[r²SCAN] intermetallic EuFe4Al8 (space group I4/mmm): average Bader volume of Eu = 17.7 Å³, average Bader volume of Fe = 19.4 Å³, average Bader volume of Al = 12.4 Å³